Computed values

hexagonal BaZn in P6$_{3}$/mmc, #194 by HSE06 (remark: doubtful: it includes the strain energy of another functional's geometry) => formation enthalpy -0.2 eV/atom
trigonal Sc$_{2}$Zr$_{3}$N$_{4}$ in P-3m1, #164, bismuth incorporated on the scandium sublattice, 1-in-8 replacement by MACE-MPA-0 (machine-learned potential) => substitution energy E$_{sub}$ 7.5 eV